| Formula | System | Theory | Remark | C_Q(¹⁷O) [MHz] |
|---|---|---|---|---|
| a-InGaZnO4 (low density, 5.53 g/cc) | O atom (bonded to 2 Ga and 1 Zn; 2.97 Å from the defect) at an O vacancy (charge 0; the missing O was bonded to 1 In, 2 Ga and 1 Zn; nearest metals Ga at 1.7 Å, Zn at 1.8 Å, In at 2.4 Å, Ga at 2.5 Å and Ga at 3.4 Å) | HSE06 on r2SCAN geometries | such values missed their lab check; a learned potential made the glass | 5.97 |
| amorphous oxide of In and Ga in the atomic ratio 3:1 | O atom (bonded to 3 In and 1 Ga; to 4 In without the defect; 3.00 Å from the defect) at an O vacancy holding one H (charge -1; as H on metal; the missing O was bonded to 3 In and 1 Ga; nearest metals In at 2.0 Å, Ga at 2.1 Å, In at 2.5 Å, In at 3.3 Å and In at 3.6 Å) | HSE06 on r2SCAN geometries | such values missed their lab check; a learned potential made the glass; it may ionize in a larger cell; metals trap two of the electrons, and in HSE06 such forms are almost never as stable as charge +1; includes a lasting rearrangement of the glass | 2.61 |